VIr3 (Pm-3m), (111) surface, 11.0 Å film / revPBE / calculated band gap: 0.00 eV